Formula  Space group  System  Functional  Strain energy per atom [meV/atom]  Mean in-plane stress σ∥ (positive = tensile) [GPa]
MgZnO2  P3m1  +2% biaxial strain in the (0001) plane, other dimensions held  PET-OMat-S (machine-learned potential)  8.421  5.281